When AlSb(110) on a KErTe$_{2}$(10-14) substrate is calculated with r2SCAN+rVV10 with HSE06 band edges (remark: 4f levels left out), the hole barrier from AlSb into KErTe$_{2}$ is 0.472 eV and the electron barrier from KErTe$_{2}$ into AlSb is 0.379 eV.
We ran r2SCAN+rVV10 with HSE06 band edges on InP(110) on an AgGaSe$_{2}$(101) substrate and found that its hole barrier from InP into AgGaSe$_{2}$ is 0.0215 eV and its electron barrier from AgGaSe$_{2}$ into InP is 0.0148 eV.
When Fm-3m NaCl(110) on P4/nmm BaHI(001) is calculated with r2SCAN+rVV10 with HSE06 band edges, the hole barrier from NaCl into BaHI is -2.26 eV and the electron barrier from BaHI into NaCl is 0.935 eV.
When SrSi$_{6}$N$_{8}$(010) on a cubic C(100) substrate is calculated with r2SCAN+rVV10 with HSE06 band edges, the hole barrier from SrSi$_{6}$N$_{8}$ into C is -1.19 eV and the electron barrier from C into SrSi$_{6}$N$_{8}$ is -2.05 eV.
When NaAlF$_{4}$(010) on a Ca$_{2}$GeO$_{4}$(010) substrate is calculated with r2SCAN+rVV10 with HSE06 band edges, the hole barrier from NaAlF$_{4}$ into Ca$_{2}$GeO$_{4}$ is -2.56 eV and the electron barrier from Ca$_{2}$GeO$_{4}$ into NaAlF$_{4}$ is 1.28 eV.
We ran r2SCAN+rVV10 with HSE06 band edges on KMgF$_{3}$(100) on a TiO$_{2}$(100) [P4$_{2}$/mnm] substrate and found that its hole barrier from KMgF$_{3}$ into TiO$_{2}$ is -1.98 eV and its electron barrier from TiO$_{2}$ into KMgF$_{3}$ is 4.44 eV.
We ran r2SCAN+rVV10 with HSE06 band edges on Fm-3m AgCl(100) on C2221 BaNb2O6(021) and found that its hole barrier from AgCl into BaNb$_{2}$O$_{6}$ is 1.27 eV and its electron barrier from BaNb$_{2}$O$_{6}$ into AgCl is -0.711 eV.
When Li$_{3}$Sb(100) on a MgCN$_{2}$(01-12) substrate is calculated with r2SCAN+rVV10 with HSE06 band edges, the hole barrier from Li$_{3}$Sb into MgCN$_{2}$ is 3.36 eV and the electron barrier from MgCN$_{2}$ into Li$_{3}$Sb is -0.640 eV.
When NaF(100) on a cubic CdSe(110) substrate, fit 3 is calculated with r2SCAN+rVV10 with HSE06 band edges, the hole barrier from NaF into CdSe is -3.78 eV and the electron barrier from CdSe into NaF is 3.67 eV.
When P42/mnm MgF2(110) on R-3m CuInO2(01-12) is calculated with r2SCAN+rVV10 with HSE06 band edges, the hole barrier from MgF$_{2}$ into CuInO$_{2}$ is -5.09 eV and the electron barrier from CuInO$_{2}$ into MgF$_{2}$ is 2.85 eV.
When RbCl(110) on a CdTe(110) substrate, fit 2 is calculated with r2SCAN+rVV10 with HSE06 band edges, the hole barrier from RbCl into CdTe is -3.13 eV and the electron barrier from CdTe into RbCl is 1.87 eV.
We ran r2SCAN+rVV10 with HSE06 band edges on KI(110) on a monoclinic HfO$_{2}$(10-1) substrate and found that its hole barrier from KI into HfO$_{2}$ is 1.60 eV and its electron barrier from HfO$_{2}$ into KI is 0.646 eV.
We ran r2SCAN+rVV10 with HSE06 band edges on GaAs(110) on an Au$_{2}$O$_{3}$(110) substrate and found that its hole barrier from GaAs into Au$_{2}$O$_{3}$ is 1.14 eV and its electron barrier from Au$_{2}$O$_{3}$ into GaAs is -0.0569 eV.
When PbS(110) on a CuInSe$_{2}$(110) substrate is calculated with r2SCAN+rVV10 with HSE06 band edges, the hole barrier from PbS into CuInSe$_{2}$ is 0.205 eV and the electron barrier from CuInSe$_{2}$ into PbS is -0.0929 eV.
We ran r2SCAN+rVV10 with HSE06 band edges on SrF$_{2}$(111) on a CdCN$_{2}$(01-12) substrate and found that its hole barrier from SrF$_{2}$ into CdCN$_{2}$ is -3.96 eV and its electron barrier from CdCN$_{2}$ into SrF$_{2}$ is 1.51 eV.
When KH(100) on a Sr$_{2}$TiO$_{4}$(001) substrate is calculated with r2SCAN+rVV10 with HSE06 band edges, the hole barrier from KH into Sr$_{2}$TiO$_{4}$ is 0.0369 eV and the electron barrier from Sr$_{2}$TiO$_{4}$ into KH is 1.01 eV.
When monoclinic HfZrO$_{4}$(001) [ferroelectric hafnia (100)] on a K$_{2}$Pt(110) substrate is calculated with r2SCAN+rVV10 with HSE06 band edges, the hole barrier from HfZrO$_{4}$ into K$_{2}$Pt is -2.82 eV and the electron barrier from K$_{2}$Pt into HfZrO$_{4}$ is 1.08 eV.
We ran r2SCAN+rVV10 with HSE06 band edges on BaZrO$_{3}$(100) on a MgTa$_{2}$O$_{6}$(100) substrate and found that its hole barrier from BaZrO$_{3}$ into MgTa$_{2}$O$_{6}$ is 0.569 eV and its electron barrier from MgTa$_{2}$O$_{6}$ into BaZrO$_{3}$ is 0.804 eV.
We ran r2SCAN+rVV10 with HSE06 band edges on CuBr(111)A on a Zn$_{3}$Mo$_{2}$O$_{9}$(001) substrate and found that its hole barrier from CuBr into Zn$_{3}$Mo$_{2}$O$_{9}$ is 2.19 eV and its electron barrier from Zn$_{3}$Mo$_{2}$O$_{9}$ into CuBr is -0.0271 eV.
When Li$_{2}$S(111) on a KHoS$_{2}$(0001) substrate is calculated with r2SCAN+rVV10 with HSE06 band edges (remark: 4f levels left out), the hole barrier from Li$_{2}$S into KHoS$_{2}$ is -1.12 eV and the electron barrier from KHoS$_{2}$ into Li$_{2}$S is 0.0250 eV.
When hexagonal BN(0001) on a hexagonal CdSe(0001)A substrate is calculated with r2SCAN+rVV10 with HSE06 band edges, the hole barrier from BN into CdSe is -1.48 eV and the electron barrier from CdSe into BN is 2.58 eV.
When InAs(110) on an Y$_{3}$Al$_{5}$O$_{12}$(110) substrate is calculated with r2SCAN+rVV10 with HSE06 band edges, the hole barrier from InAs into Y$_{3}$Al$_{5}$O$_{12}$ is 3.16 eV and the electron barrier from Y$_{3}$Al$_{5}$O$_{12}$ into InAs is -2.79 eV.
We ran r2SCAN+rVV10 with HSE06 band edges on Ca$_{2}$Ta$_{2}$O$_{7}$(100) on a TlAlF$_{4}$(001) substrate and found that its hole barrier from Ca$_{2}$Ta$_{2}$O$_{7}$ into TlAlF$_{4}$ is 1.59 eV and its electron barrier from TlAlF$_{4}$ into Ca$_{2}$Ta$_{2}$O$_{7}$ is 0.0386 eV.
We ran r2SCAN+rVV10 with HSE06 band edges on RbF(100) on a SrN$_{6}$(011) substrate and found that its hole barrier from RbF into SrN$_{6}$ is -1.37 eV and its electron barrier from SrN$_{6}$ into RbF is 1.46 eV.
We ran r2SCAN+rVV10 with HSE06 band edges on F-43m CdSe(111)A on R-3m RbHoSe2(0001), fit 2 (remark: 4f levels left out) and found that its hole barrier from CdSe into RbHoSe$_{2}$ is -0.550 eV and its electron barrier from RbHoSe$_{2}$ into CdSe is -1.72 eV.
We ran r2SCAN+rVV10 with HSE06 band edges on MgF$_{2}$(110) on an YCuS$_{2}$(100) substrate and found that its hole barrier from MgF$_{2}$ into YCuS$_{2}$ is -5.40 eV and its electron barrier from YCuS$_{2}$ into MgF$_{2}$ is 1.58 eV.
When CsF(100) on a CuRhO$_{2}$(01-12) substrate is calculated with r2SCAN+rVV10 with HSE06 band edges, the hole barrier from CsF into CuRhO$_{2}$ is -3.56 eV and the electron barrier from CuRhO$_{2}$ into CsF is 1.49 eV.
When Rb$_{2}$S(111) on a Rb$_{2}$Te(111) substrate is calculated with r2SCAN+rVV10 with HSE06 band edges, the hole barrier from Rb$_{2}$S into Rb$_{2}$Te is -0.0317 eV and the electron barrier from Rb$_{2}$Te into Rb$_{2}$S is 0.408 eV.
We ran r2SCAN+rVV10 with HSE06 band edges on TiO$_{2}$(112) [I4$_{1}$/amd] on an Y$_{3}$TaO$_{7}$(010) substrate, fit 2 and found that its hole barrier from TiO$_{2}$ into Y$_{3}$TaO$_{7}$ is -1.07 eV and its electron barrier from Y$_{3}$TaO$_{7}$ into TiO$_{2}$ is -2.54 eV.
When AlN(10-10) on a CsAgO(100) substrate, fit 2 is calculated with r2SCAN+rVV10 with HSE06 band edges, the hole barrier from AlN into CsAgO is -1.36 eV and the electron barrier from CsAgO into AlN is 1.55 eV.
When PrOBr(001) on a BiOBr(001) substrate is calculated with r2SCAN+rVV10 with HSE06 band edges (remark: 4f levels left out), the hole barrier from PrOBr into BiOBr is 0.474 eV and the electron barrier from BiOBr into PrOBr is 3.06 eV.
We ran r2SCAN+rVV10 with HSE06 band edges on CaS(100) on a BaHfN$_{2}$(001) substrate, fit 2 and found that its hole barrier from CaS into BaHfN$_{2}$ is -2.56 eV and its electron barrier from BaHfN$_{2}$ into CaS is -1.31 eV.